Within r²SCAN+SOC, Si-site In (In_Si) (site 3 of 5) in monoclinic Ta3Si5C8 [No. 6] (1 in every 10 substituted) is found to have a density of states N(E) averaged over approximately EF ± 0.4 eV of 0.324 states/eV per atom.